First-principles data

With r2SCAN molecular dynamics, we obtain for a recoiling B atom in BN (hexagonal BN structure, bonded to 3 N, 192-atom cell at 0 K, at r2SCAN+rVV10's lattice, kicked about 3° off [-1010], 3° from pointing at a bonded neighbour, on a line that passes 0.1 Å from the N atom 1.4 Å ahead, one trajectory after a recoil of 39.1 eV) a recoil atom displacement after 257.62 fs of 0.32 Å.